Calculated properties

Compound & Case & Method & Remark & Vibrational frequency of P in the fixed host (lowest of three modes) [cm⁻¹] & Vibrational frequency of P in the fixed host (middle of three modes) [cm⁻¹] & Vibrational frequency of P in the fixed host (highest of three modes) [cm⁻¹] \\
\hline
P(ads) on the Ti (0001) facet & 1.9 P atoms/nm², most stable site & rev-vdW-DF2 & magnetic, but relaxed without spin & 145 & 245 & 289 \\